First-principles data

optB88-vdW//r²SCAN+rVV10 gives the reaction Ru(tmm)(CO)3 → C7H5O3Ru* + H* (by C-H scission; Ru(tmm)(CO)3 = tricarbonyl(trimethylenemethane)ruthenium) at a full inhibitor layer of p-toluidine (bound by toluidine → C7H8N* + ½ H2; 1.9 per nm²) on clean Ru(0001) (1.57 nm² cell) (remark: not checked against measurements; the inhibitors move aside, over an unknown barrier) an energy of the transition state with respect to the separated reactants of 0.97 eV, a barrier height measured from the adsorbed state of 1.59 eV and a TS energy on the inhibited surface relative to that on the uninhibited surface, each at its best site of 3.69 eV.

rev-vdW-DF2//r²SCAN+rVV10 predicts that the reaction Mo(cht)(CO)3 → Mo(cht)(CO)2* + CO* (Mo(cht)(CO)3 = tricarbonyl(cycloheptatriene)molybdenum) at a full inhibitor layer of pyridine (bound by pyridine → C5H4N* + ½ H2; 4.5 per nm²) on bare (100) face of TiN (1.78 nm² cell) (remark: not checked against measurements; from a constrained structure, not a true saddle; its electronic state is in doubt) has a barrier height measured from the adsorbed state of 7.06 eV.

transition-state theory on r²SCAN+rVV10 predicts that the reaction RuCp2 → Ru(C5H5)* + C5H5* (opening one of the surface's Si-O bonds; RuCp2 = bis(cyclopentadienyl)ruthenium) on a-SiO2 with a Si-CH3 coverage of 4.1 nm⁻² (1.45 nm² cell, gas at 10 Pa) (remark: this method missed its lab check on sticking probabilities; may include the release of crowding strain; one patch of a glass that a learned potential made; the saddle may be that of another motion; the slab may have a lower form) has an activation energy for reaction out of the adsorbed state from the Arrhenius equation at 250 °C of 4.62 eV, a log10 of the forward prefactor in s⁻¹ at 250 °C, with the adsorbed state as the initial state of 12.5, a common logarithm of the forward reaction rate coefficient (per second, from the adsorbed state) at 250 °C of -32.0, a common logarithm of the rate coefficient for the reverse process (per second) at 250 °C of 10.1 and a log10 of the site-normalised forward rate (s⁻¹) at 250 °C, reverse step neglected of -39.9.

r²SCAN+rVV10 predicts that the reaction [C2H3O2]* + CoCp2 → C5H5* + [C2H3O2]Co(C5H5)* (CoCp2 = bis(cyclopentadienyl)cobalt) at a full inhibitor layer of acetic acid (bound by AcOH → C2H3O2* + ½ H2; 6.8 per nm²), less one molecule per cell, on clean Co(0001) (1.47 nm² cell) (remark: an unconfirmed saddle) has a q_Bader of the reacting O atom at the transition state of -1.23 e.

transition-state theory on optB88-vdW//r²SCAN+rVV10 gives (ethylcyclopentadienyl)(pyrrolyl)ruthenium adsorbed on a full inhibitor layer of butanethiol (bound by BuSH → C4H9S* + ½ H2; 6.1 per nm²) on clean Cu(111) (1.48 nm² cell) (remark: not checked against measurements; with estimated vibrations) a base-10 logarithm of the rate constant for desorption of the intact molecule in s⁻¹ at 150 °C of 12.5.

transition-state theory on optB88-vdW//r²SCAN+rVV10 gives HfCl4 adsorbed on a full inhibitor layer of butylamine (bound by BuNH2 + OH* → C4H10N* + H2O; 4.2 per nm²) on amorphous HfO2 with 6.7×10¹⁴ OH/cm² (1.19 nm² cell) (remark: not checked against measurements; it binds more strongly between the inhibitors; one patch of a glass that a learned potential made; rates may be too high at low temperature; with estimated vibrations) an activation energy of non-dissociative desorption at 250 °C (Arrhenius) of 0.74 eV, a base-10 logarithm of the rate constant for desorption of the intact molecule in s⁻¹ at 150 °C of 9.4, a base-10 logarithm of the rate constant for desorption of the intact molecule in s⁻¹ at 250 °C of 11.1 and a base-10 logarithm of the rate constant for desorption of the intact molecule in s⁻¹ at 350 °C of 12.2.

transition-state theory on rev-vdW-DF2//r²SCAN+rVV10 gives the reaction [C2H5S]* + Hf(NMe2)4 → NMe2* + [C2H5S]Hf(NMe2)3 (Hf(NMe2)4 = tetrakis(dimethylamido)hafnium) at a full inhibitor layer of diethyl disulfide (bound by Et2S2 → 2 C2H5S*; 2.7 per nm²), less one molecule per cell, on clean W(110) (1.48 nm² cell, gas at 10 Pa) (remark: not checked against measurements; an unconfirmed saddle; with estimated vibrations) a log10 of the net rate per site in s⁻¹ at 150 °C, ignoring competing reactions of -8.9, a log10 of the net rate per site in s⁻¹ at 250 °C, ignoring competing reactions of -7.6 and a log10 of the net rate per site in s⁻¹ at 350 °C, ignoring competing reactions of -7.4.

transition-state theory on r²SCAN+rVV10 gives the reaction C4H12NOSi* + H2 → C4H13NOSi + H* at a full inhibitor layer of bis(dimethylamino)dimethylsilane (bound by SiMe2(NMe2)2 + H* → SiC4H12N* + C2H7N; 2.8 per nm²) on native oxide of Co metal (wurtzite CoO(0001) model, 5.7 bridging OH groups per nm²) (1.40 nm² cell, gas at 10 Pa) (remark: this method missed its lab check on layers' densities and losses) a log10 of the net rate per site in s⁻¹ at 150 °C, ignoring competing reactions of -10.5, a log10 of the net rate per site in s⁻¹ at 250 °C, ignoring competing reactions of -6.6, a log10 of the net rate per site in s⁻¹ at 350 °C, ignoring competing reactions of -4.0 and a log10 of the net rate per site in s⁻¹ at 450 °C, ignoring competing reactions of -2.5.

transition-state theory on r²SCAN+rVV10 predicts that the reaction Ru(EtCp)* + H2 → RuH* + EtCpH on O-Ru(EtCp)*-modified a-Ta2O5 (4.7 OH per square nanometre), the chemisorbed product of O-H* + Ru(EtCp)(NC4H4) → O-Ru(EtCp)* + pyrrole (1.27 nm² cell, gas at 10 Pa) (remark: not checked against measurements; a lower path may exist; one patch of a glass that a learned potential made; the product can fall back, so it assumes a further step that takes 1 s; the slab has a lower form) has a log10 of the net rate per site in s⁻¹ at 150 °C, ignoring competing reactions of -12.3, a log10 of the net rate per site in s⁻¹ at 250 °C, ignoring competing reactions of -11.8, a log10 of the net rate per site in s⁻¹ at 350 °C, ignoring competing reactions of -9.1 and a log10 of the net rate per site in s⁻¹ at 450 °C, ignoring competing reactions of -6.8.

HSE06-D3(BJ)//r²SCAN+rVV10 predicts that the reaction N-H* + Hf(MeCp)2Me(OMe) → N-Hf(MeCp)2Me* + MeOH (Hf(MeCp)2Me(OMe) = methoxo(methyl)bis(methylcyclopentadienyl)hafnium) on Si(100)-(2×1) surface with one NH2 and one H per dimer and all NH2 groups aligned on one side of the row (1.18 nm² cell) (remark: not checked against measurements) has an adsorbed-product state energy with respect to the isolated reactants of -0.29 eV, a net reaction energy with reactants and products at infinite separation of 0.14 eV, a ΔE_r for non-interacting reactants going to non-interacting products, with the surface annealed of -0.08 eV and an energy required to desorb the gaseous product of 0.43 eV.

HSE06-D3(BJ)//r²SCAN+rVV10 predicts that tetrakis(dimethylamido)hafnium adsorbed on a full inhibitor layer of 1,2-ethanedithiol (bound by ethanedithiol + NH2* → C2H5S2* + NH3; 3.4 per nm²) on amorphous Si3N4 surface with 4.3 NH2 nm⁻² and 4.3 NH nm⁻² (1.16 nm² cell) (remark: not checked against measurements; one patch of a glass that a learned potential made; the reference layer relaxed to a lower form; the slab has a lower form) has an adsorption energy for molecular (undissociated) adsorption, negative if favourable of -0.84 eV.

rev-vdW-DF2//r²SCAN+rVV10 predicts that the reaction Ge-H* + MoOCl4 → Ge-Cl* + MoHOCl3 on H/Si0.5Ge0.5(100)-(2×1) (two H per dimer, one on each atom) (1.22 nm² cell) (remark: not checked against measurements; one random arrangement of the alloy) has an adsorbed-product state energy with respect to the isolated reactants of -0.43 eV, a net reaction energy with reactants and products at infinite separation of -0.08 eV and an energy required to desorb the gaseous product of 0.35 eV.

transition-state theory on HSE06-D3(BJ)//r²SCAN+rVV10 predicts that the reaction [C4H9S]* + MoCl5 → Cl* + [C4H9S]MoCl4 at a full inhibitor layer of butanethiol (bound by BuSH + OH* → C4H9S* + H2O; 5.8 per nm²) on (0001) facet of hexagonal La2O3 bearing 10.0 hydroxyl (OH) groups per square nanometer (1.20 nm² cell, gas at 10 Pa) (remark: not checked against measurements; a higher saddle may lie on the way; an unconfirmed saddle; its electronic state is in doubt; the slab has a lower form; the surface has many forms, and lower ones may exist; with estimated vibrations) has an activation energy for reaction out of the adsorbed state from the Arrhenius equation at 400 °C of 2.36 eV and a common logarithm of the forward reaction rate coefficient (per second, from the adsorbed state) at 400 °C of -6.2.

transition-state theory on r²SCAN+rVV10 predicts that the reaction CH3O3S* + H2 → MeSO3H + H* at a full inhibitor layer of methanesulfonic acid (bound by MeSO3H → CH3SO3* + ½ H2; 5.9 per nm²) on clean Mo(110) (1.54 nm² cell, gas at 10 Pa) (remark: this method missed its lab check on layers' densities and losses; a higher saddle may lie on the way; an unconfirmed saddle; the loss may only thin the layer; with estimated vibrations) has a log10 of the net rate per site in s⁻¹ at 150 °C, ignoring competing reactions of -9.7, a log10 of the net rate per site in s⁻¹ at 250 °C, ignoring competing reactions of -6.3, a log10 of the net rate per site in s⁻¹ at 350 °C, ignoring competing reactions of -4.1 and a log10 of the net rate per site in s⁻¹ at 450 °C, ignoring competing reactions of -2.6.

r²SCAN+rVV10 predicts that the reaction Ru(CO)3(tmm·H)* + H2 → RuH(CO)3* + tmm·H2 on disordered RuO2 layer on Ru(0001), with 3.8 OH per nm² (a model of ruthenium's native oxide), carrying the product of O-H* + Ru(tmm)(CO)3 → O-Ru(CO)3(tmm·H)* (1.57 nm² cell) (remark: one patch of a glass that a learned potential made) has a q_Bader of the reacting Ru atom at the transition state of 1.10 e and a q_Bader of the reacting C atom at the transition state of -0.14 e.

transition-state theory on r²SCAN+rVV10 gives the reaction MoO2Cl2 → MoO2Cl* + Cl* at a full inhibitor layer of butanethiol (bound by BuSH → C4H9S* + ½ H2; 6.5 per nm²) on bare (110) face of NiAl (0.92 nm² cell, gas at 10 Pa) (remark: not checked against measurements; an inhibitor lifts off the surface, over an unknown barrier; from a constrained structure, not a true saddle; includes a rearrangement of the surface; the inhibitors move aside, over an unknown barrier; the top may be a constrained point on the way into the layer; with estimated vibrations) an activation energy for reaction out of the adsorbed state from the Arrhenius equation at 400 °C of 1.16 eV, a log10 of the forward prefactor in s⁻¹ at 400 °C, with the adsorbed state as the initial state of 11.2, a common logarithm of the forward reaction rate coefficient (per second, from the adsorbed state) at 400 °C of 2.6 and a log10 of the site-normalised forward rate (s⁻¹) at 400 °C, reverse step neglected of -6.2.

rev-vdW-DF2//r²SCAN+rVV10 gives the reaction Ru(EtCp)2 → C14H17Ru* + H* (by C-H scission; Ru(EtCp)2 = bis(ethylcyclopentadienyl)ruthenium) at a full inhibitor layer of butanethiol (bound by BuSH → C4H9S* + H*; 2.5 per nm²), less one molecule per cell, on bare (100) face of TiC (1.21 nm² cell) (remark: not checked against measurements; an unconfirmed saddle) an energy of the transition state with respect to the separated reactants of 1.01 eV, a barrier height measured from the adsorbed state of 2.09 eV and a TS energy on the inhibited surface relative to that on the uninhibited surface, each at its best site of 0.28 eV.

transition-state theory on optB88-vdW//r²SCAN+rVV10 predicts that the reaction Ru(EtCp)(dmpd) → C14H19Ru* + H* (by C-H scission; Ru(EtCp)(dmpd) = (2,4-dimethylpentadienyl)(ethylcyclopentadienyl)ruthenium) on clean (001) surface of C54-TiSi2 (1.57 nm² cell, gas at 10 Pa) (remark: r2SCAN+rVV10 missed its lab check on sticking probabilities; a higher saddle may lie on the way; the slab has a lower form; with estimated vibrations) has a log10 of the reactive sticking coefficient at 250 °C of 0.0.

r²SCAN+rVV10 predicts that the reaction Ru(tmm)(CO)3 → Ru(tmm)(CO)2* + CO (Ru(tmm)(CO)3 = tricarbonyl(trimethylenemethane)ruthenium) at a full inhibitor layer of aniline (bound by aniline → C6H6N* + H*; 2.7 per nm²) on bare amorphous Al2O3 (1.11 nm² cell) (remark: not checked against measurements; one patch of a glass that a learned potential made) has an adsorbed-product state energy with respect to the isolated reactants of 1.65 eV and a net reaction energy with reactants and products at infinite separation of 1.48 eV.